Simulation summary

[HSE12+SOC] TiZrGe (I4/mmm): DOS near EF (about ±0.2 eV) = 0.467 states/eV per atom
[optB88-vdW] ZnYSn2 (I4/mmm) (remark: doubtful: it includes the strain energy of another functional's geometry): E_f = -0.36 eV/atom